Computed values

CaMgN₄Zr₂ in R-3m, rhombohedral by DFT-r2SCAN → E_form -1.68 eV per atom
F₆SnZr in Fm-3m, cubic by r²SCAN+rVV10 → mass per unit volume 3.16 g/cm3, signed distance to the hull of all other phases (positive above) 125 meV per atom, atomization energy per atom 5.20 eV per atom [observed: F6SnZr (phase not stated): density = 4.21 g/cm³ (298 K)]
CsCuTiSe3 in Cmc21 by DFT-r2SCAN → mass per unit volume 5.07 g/cm3, atomization energy per atom 3.97 eV per atom
Cl₃CsPb in Cmcm, orthorhombic by r²SCAN+rVV10 → net magnetization 0.00 μB per atom
F₇GeLiMn in P-3, trigonal by r²SCAN+rVV10 → net magnetization 0.00 μB per atom
BiUTaO6 in P-1 by DFT-PBEsol → net magnetization 0.22 μB per atom
Li₂Mo₃Se₄ in P1, triclinic by DFT-r2SCAN → cell volume per atom 18.8 Å³/atom
OSZr in P3m1, trigonal by HSE06+D3 → theoretical Eg (direct) 3.13 eV, mass per unit volume 4.80 g/cm3, signed distance to the hull of all other phases (positive above) 275 meV per atom [observed: OSZr (phase not stated): density = 4.87 g/cm³]
CrGaNiV in F-43m, cubic by DFT-r2SCAN → E_form -0.14 eV per atom
Cl₆Co₂Mg in Pnnm, orthorhombic by a test of r²SCAN+U+rVV10's magnetic order (no splitting calculated) → mean altermagnetic spin-splitting energy calculated with the HSE06 hybrid functional 0.000 eV
CrF₅Mn in C2/c, monoclinic by PBEsol+DMFT at 600 K, paramagnetic → largest single-axis instantaneous local moment from dynamical mean-field theory 4.92 μB, largest long-lived local moment along one axis in paramagnetic DMFT 4.9 μB, Eg (DMFT, paramagnetic) 4.5 eV
AsO₁₂Sb₇ in R3m, rhombohedral by DFT-r2SCAN → mass per unit volume 5.18 g/cm3, signed distance to the hull of all other phases (positive above) 4 meV per atom, atomization energy per atom 4.09 eV per atom